Simulation summary

[GGA-PBEsol] AlB3N4 [P-43m, cubic], shear strain of +1.12% between the [110] and [001] directions: incompressibility = 316 GPa
[PW91] epsilon-TiH2: density of states N(E) averaged over approximately EF ± 0.2 eV = 0.395 states/eV per atom
[r²SCAN] TaHf2C2N [P3m1, trigonal]: lowest ω_opt(Γ) (< 0 if imaginary) = 86.88 1/cm
[MACE-MPA-0 (machine-learned potential)] Mo3Ag [Pm-3m]: incompressibility = 241 GPa
[GGA-PBEsol] delta-TiCu [P4/mmm]: ab-plane ρ × λ = 4.715 10⁻¹⁶ Ω m², ρλ along the c-axis = 7.116 10⁻¹⁶ Ω m²
[SCAN] AlIrAgTi [F-43m, cubic]: density of states N(E) averaged over approximately EF ± 0.2 eV = 0.756 states/eV per atom, average Fermi velocity = 3.164 10⁵ m/s
[Tersoff (force field)] zinc blende GaAs [F-43m, cubic], -2.4% [110] uniaxial strain: E_strained − E_unstrained = 4.282 meV atom⁻¹, uniaxial normal stress (compression negative) = -2.575 GPa
[GGA-PBEsol] wurtzite AlN [P63mc], -2% biaxial strain in the (0001) plane: polycrystalline longitudinal elastic wave velocity vl = 10.78 km s⁻¹, isotropic aggregate VS = 6.032 km s⁻¹, elastic Debye temperature θD = 923.2 K; vs expt.: unstrained AlN (P63mc): longitudinal speed of sound 10.4 km/s (single crystal, thickness extensional mode); unstrained AlN (wurtzite, P63mc): transverse speed of sound 6333 m/s, or 6.333 km/s, Debye temperature 950 K (0 K, calorimetric)